First-principles data

γ-titanium monohydride (space group P4₂/mmc, No. 131), -1.5% biaxial strain in the (001) plane by PBEsol -> density of states N(E) averaged over approximately E_F ± 0.2 eV 0.575 states/eV per atom, mean Fermi speed 2.556 10⁵ m/s, E_strain 2.889 meV per atom, average in-plane normal stress (+ tensile, − compressive) -3.188 GPa